DFT results

| Formula | Space group | System | measured | Functional | Remark | Result |
|---|---|---|---|---|---|---|
| AsTaO4 | Cmmm | P-1 symmetry prior to optimization | - | SCAN | doubtful: it includes the strain energy of another functional's geometry | energy relative to the Cmmm structure -0.16 meV/atom |
| PtPdGeSi | Pmn2_1 | - | - | GGA-PBEsol | doubtful: it includes the strain energy of another functional's geometry | energy of formation -0.58 eV/atom |
| SnSSe | - | atomically thin sheet, both in-plane lattice constants changed by +1% | - | HSE06 | doubtful | ionization energy 6.95 eV |
| Mg3Be3Zn2S8 | C2/m | pressurized to 8 GPa | - | GGA-PBE | - | lattice constant a 22.79 Å; lattice constant b 3.369 Å; lattice constant c 6.087 Å; density 3.486 g/cm³; mean distance to the nearest neighbour 2.304 Å; shortest distance from Mg to its first shell of neighbours 2.437 Å |
| stannite Cu2CdGeSe4 | I-42m | +1.5% biaxial strain in the (110) plane | unstrained Cu2CdGeSe4 (α, stannite type, I-42m): band gap = 1.2 eV | GGA-PBEsol | - | calculated band gap 0.00 eV |
| KNaFe4As4 | Cmmm | magnetic moments reversed on every other (001) plane | - | LDA | - | density of states within about 0.2 eV of the Fermi level 0.849 states/eV per atom; spin polarisation near the Fermi level -61.91 %; largest spin moment on one atom 1.355 μB |
| Co3Mn | Pm-3m | ε_biax = +1% in the (001) plane | - | GGA-PBEsol | doubtful | volume 10.1 Å³/atom |
| ReSSe | - | sheet | - | r²SCAN | - | density of states within about 0.2 eV of the Fermi level 0.265 states/eV per atom |
| sudburyite (palladium monoantimonide) | P6_3/mmc | ε_biax = +4.5% in the (10-10) plane, all other strains zero | - | MACE-MPA-0 (machine-learned potential) | - | lowest optical phonon at the zone centre (negative if imaginary) 52.25 cm⁻¹ |
| AlB3N2As2 | Imm2 | - | - | LDA | - | volume 14.5 Å³/atom |
| GeSi5C6 | Cm | - | - | GGA-PBEsol | - | hole mass (harmonic mean over directions) 0.474 m_e |
| PbSi4C5 | R3m | - | - | GFN1-xTB (tight binding) | - | hole mass (harmonic mean over directions) 1.500 m_e; shear modulus (Hill average) 113.3 GPa; Young's modulus (Hill average) 281.0 GPa; elastic constant C11 349.6 GPa; elastic constant C12 112.0 GPa |
| Ta2Ir | I4/mcm | - | - | LDA | - | density of states within about 0.2 eV of the Fermi level 0.845 states/eV per atom |
| HfZr2SiO8 | Amm2 | - | - | HSE06 | - | calculated band gap 5.13 eV |
| Ti2NbRu3 | P4/mmm | - | - | MACE-MPA-0 (machine-learned potential) | without LO-TO splitting | top optical phonon 300 cm-1 |
| ZrHfGeN | R3m | - | - | PET-MAD-S 1.6 (machine-learned potential) | - | energy of formation -1.26 eV/atom |
| In2AlGaSe6 | R3 | - | - | GGA-PBE | doubtful | density of states within about 0.2 eV of the Fermi level 0.018 states/eV per atom |
| PtPbCSn | P3m1 | at the lattice parameters of GePbCSn | - | GGA-PBEsol | - | density of states within about 0.2 eV of the Fermi level 0.551 states/eV per atom |
| In5NP3As | Cc | Cc-type order, 47% pairs of dissimilar atoms | - | PET-OMat-S (machine-learned potential) | - | bulk modulus 61 GPa |
| CaBi2SnO6 | R-3 | ε_biax = -0.75% in the (0001) plane | - | AM05 | - | mean electron mass 0.55 m_e |
| lunar caustic | R-3c | - | - | HSEsol | - | calculated smallest direct gap 3.453 eV |
| AlBN2 | Amm2 | - | - | rVV10 | - | mean electron mass 0.45 m_e |
| zinc-blende mercury(II) selenide | - | ε_biax = +2.4% in the (001) plane, all other strains zero | unstrained HgSe (F-43m): band gap = 0.0 eV (zero-gap material) | LDA | - | calculated band gap 0.00 eV |
| GeSi2N4 | Pm | -2.25% biaxial strain in the (010) plane, other dimensions held | - | HSE06@PBE | - | calculated band gap 5.26 eV |
| LiBiO3 | R-3c | - | - | MACE-MPA-0 (machine-learned potential) | without LO-TO splitting | top optical phonon 635 cm-1 |
| W2CoPtP2 | Pmn21 | -1.5% biaxial strain in the (001) plane, other dimensions held | - | vdW-DF | - | calculated band gap 0.00 eV |
| MnCoC2O6 | R-3 | - | - | LDA | not the ground state | largest spin moment on one atom 4.279 μB |
| Ga8P3NAs4 | R3m | ε_biax = +1.5% in the (0001) plane, all other strains zero | - | MACE-MPA-0 (machine-learned potential) | - | energy relative to the unstrained cell 5.068 meV/atom; mean in-plane stress, positive in tension 2.508 GPa |
| ZrVN2 | Imm2 | - | - | PET-OMat-S (machine-learned potential) | - | volume 10.6 Å³/atom |
| HfZrSiGe | Pm | ε_biax = +1% in the (001) plane | - | GGA-PBEsol | - | volume 17.7 Å³/atom |
| FeNiB2 | I-4m2 | - | - | GGA-PBEsol | - | density of states within about 0.2 eV of the Fermi level 0.605 states/eV per atom; spin polarisation near the Fermi level -51.61 %; largest spin moment on one atom 0.968 μB |
| Ba2HfZrO6 | P4/mmm | +1.5% uniaxial strain along [001] | - | GGA-PBE | - | energy relative to the unstrained cell 2.719 meV/atom; uniaxial stress, positive in tension 3.634 GPa |